Computed values

- LiNpO2(PO4) (P-1): r2SCAN+U mean Bader charge (Li) 0.92 e, mean Bader charge (Np) 2.97 e, mean Bader charge (P) 3.88 e, mean Bader charge (O) -1.29 e
- AlRh2O6 (P4_2/mnm): r2SCAN net magnetic moment 0.00 μB per atom
- Rb2KRhF6 (Fm-3m): r2SCAN nearest neighbours (Rh–F) 1.98 Å, nearest neighbours (K–F) 2.47 Å, nearest neighbours (Rb–F) 3.16 Å
- ScPt2Ge (P6_3/mmc): r2SCAN quadrupole coupling size (Ge) 53.3 MHz, highest NQR line (Ge) 8.89 MHz